Computed values

Crystal	Space group	Case	Method	Remark	Calculated band gap [eV]
monoclinic C7H9N	C2/c	at 6 GPa	rVV10	-	3.0
cubic Pt-Li compound PtLi7	Fm-3m	+2% biaxial strain in the (001) plane	hybrid DFT (HSE06)	-	0.0
tetragonal Mg-La-Al compound Mg4LaAl3	P4/mmm	-3% biaxial strain in the (100) plane, other dimensions held	hybrid DFT (HSE06)	-	0.0
rhombohedral C3GeSi6	R3m	at 4.5 GPa	GFN1-xTB (tight binding)	-	0.0
tetragonal scandium silver copper fluoride (ScAgCu2F8)	I-4	+3.6% biaxial strain in the (001) plane, other dimensions held	hybrid DFT (HSE06)	-	3.2
AsP3	R3m	-	MS-PBEl	-	0.0
Ag2HgSiS4	Pmn21	-3% biaxial strain in the (001) plane	DFT (r2SCAN)	-	0.9
trigonal HfSe2SnTe2	P3m1	-	HSE06+D3(BJ)	-	0.0
tetragonal Ti-Mo-Ir compound TiMo5Ir2	P-4m2	-	vdW-DF3-opt1	-	0.0
triclinic Al5AsGaN5	P1	-2.4% biaxial strain in the (001) plane	DFT (PBEsol)	-	1.0
tetragonal ordered Mg0.25Cd0.75Te	P-4m2	-	HSE12	-	2.2
rhombohedral strontium magnesium tin oxide (SrMgSn2O6)	R3	on the lattice of MgCdSn2O6	DD-RSH-CAM	-	5.8
monoclinic silver gold chloride (AgAuCl4)	C2/m	+1.5% uniaxial strain along [001]	r2SCANh	-	1.5
trigonal CrO6RbTe	P312	-	hybrid DFT (HSE06)	-	2.5
Ag4Sn	C2/m	+1.2% biaxial strain in the (100) plane	GAM	-	0.0
rhombohedral COS	R3m	at 2 GPa	HSE06+D3	-	5.8
orthorhombic tin magnesium oxide (Sn2MgO3)	Pmn21	+2% biaxial strain in the (001) plane, other dimensions held	r2SCANh	-	2.3
hexagonal V-Pd-Ga compound VPdGa	P63/mmc	-	hybrid DFT (HSE06)	not the ground state; doubtful	0.0
monoclinic C10H8I2N2Pt	C2/c	at 1.5 GPa	HSE06+D3	-	2.5
cubic sodium actinium iron selenide (NaAc2FeSe6)	Fm-3m	-	hybrid DFT (HSE06)	-	0.0
tetragonal SSiU	P4/nmm	-	HSEsol	-	0.0
triclinic C7H5Br2NO2	P-1	+2% uniaxial strain along [010], other dimensions held	HSE06+D3(BJ)	-	3.7
monoclinic O5PdS2	C2/c	+2.4% biaxial strain in the (010) plane	GW (G₀W₀@PBEsol)	-	2.6
triclinic C10H8Cl2AgI2N2	P-1	-2.4% biaxial strain in the (001) plane	v2-sregTM	-	0.0